DFT results

Task: estimate the r2SCAN+rVV10 result for a shorted metal-ferroelectric-metal structure of Pca2_1 ZrO2(001) with Rh(111) as top and bottom electrodes (8 cation planes thick, fcc Rh strained to fit the film, abrupt single-domain model, polarization counted from cubic fluorite, at the interface that the polarization points away from) (remark: not checked against measurements).
Answer: areal density of contacts between oxygen in the film and rhodium in the electrode 12.5 per nm², minimum distance between O in the film and Rh in the electrode 2.00 Å, average O(film)–Rh(electrode) contact distance 2.08 Å, areal density of contacts between zirconium in the film and rhodium in the electrode 22.5 per nm², minimum distance between Zr in the film and Rh in the electrode 2.99 Å and average Zr(film)–Rh(electrode) contact distance 3.47 Å